* C (carbon) (space group R-3m, #166), substitutional P impurity (P_C) (site 1 of 2), 1 out of 64: LDA (remark: doubtful: the moment doesn't fit the electron count, so bands are partly filled on this k-mesh) net spin moment of the cell 0.555 μB, largest spin moment on one atom 0.055 μB
* Na4MoN2O2 (space group P-1), Cl substituting for O (4-fold site), 1 in 8: HSE06 (remark: doubtful: differences from other cells or methods may come from unequal k-meshes, smearings or other settings) largest spin moment on one atom 0.377 μB
* Sc3Ga2N5 (space group Immm), (001) surface, 7.7 Å film: HSE06 calculated band gap 0.91 eV
* AgCaS3Y (space group C2/m, #12), P at the S position (P_S) (next to 4 Ag and 2 Y), 1 out of 18: r²SCAN substitution energy 1.72 eV
* Heusler Cu2GaSc (space group Fm-3m, #225), Hf at the Sc position (Hf_Sc), 1 out of 8: r²SCAN substitution energy 0.29 eV
* A15 Mo3Sn, Mn at the Mo position (Mn_Mo), 1 out of 24: r²SCAN (remark: doubtful) net spin moment of the cell 2.814 μB
* BCrZr (space group P4/nmm, #129), neutral Zr-site vacancy (V_Zr), 24-atom host supercell, chemical potentials taken from the elemental phases: optB88-vdW (remark: doubtful: it includes the strain energy of another functional's geometry) defect formation energy 4.58 eV
* ordered SrZn2Ge0.5Si1.5 (space group P-4m2, #115): r²SCAN density of states within about 0.4 eV of the Fermi level 0.201 states/eV per atom
* PbCl2-type europous chloride, (010)-oriented surface, 4.4 Å slab: HSE03 calculated band gap 3.34 eV
* CrFeV (space group P4/nmm, #129), (100)-oriented surface, 7.1 Å slab: TM (remark: doubtful) work function 4.07 eV
* InSbSe3, Ti at the In position (Ti_In) in a sheet, 1 out of 4: EV93 (remark: doubtful) work function 4.44 eV
* CsCl-type CoTi, Ag at the Ti position (Ag_Ti), 1 out of 16: r²SCAN density of states within about 0.4 eV of the Fermi level 0.534 states/eV per atom, spin polarisation near the Fermi level 65.31 %, net spin moment of the cell 12.52 μB, largest spin moment on one atom 1.394 μB